Calculated properties

| Formula | System | Method | Remark | Result |
|---|---|---|---|---|
| Pbcn HfO2 (011) slab in vacuum (12 cation layers) | hkl relative to a 4.9 Å × 5.7 Å × 5.2 Å cell, unpassivated | LDA on r2SCAN+rVV10 geometries | not checked against measurements | γ_surf (mean of both faces) 1.87 J/m2; energy with respect to the bulk monoclinic (P21/c) phase 553.8 meV per cation; polymorph energy of the bulk from which the slab was cut, measured from the monoclinic (P21/c) bulk 184.9 meV per cation; magnitude of the vacuum potential step across the slab 0.00 eV |
| t-ZrO2 (001) slab in vacuum (P42/nmc, 3 cation layers) | hkl relative to a 3.6 Å × 3.6 Å × 5.2 Å cell, unpassivated | r2SCAN on r2SCAN+rVV10 geometries | not checked against measurements | γ_surf (mean of both faces) 1.35 J/m2; energy with respect to the bulk monoclinic (P21/c) phase 803.9 meV per cation; polymorph energy of the bulk from which the slab was cut, measured from the monoclinic (P21/c) bulk 79.8 meV per cation; magnitude of the vacuum potential step across the slab 0.01 eV |
| free-standing (-101) slab of monoclinic (P21/c) Hf0.5Zr0.5O2 with 8 cation layers | alternating Hf and Zr planes, +3% biaxial strain, clean surfaces | one-shot HSE06 on r2SCAN+rVV10 orbitals and geometries | not checked against measurements | γ_surf (mean of both faces, relative to the equally strained crystal) 1.26 J/m2; energy relative to the unstrained bulk monoclinic (P21/c) phase 446.9 meV per cation; energy of the equally strained parent crystal relative to the unstrained bulk monoclinic (P21/c) phase 82.6 meV per cation |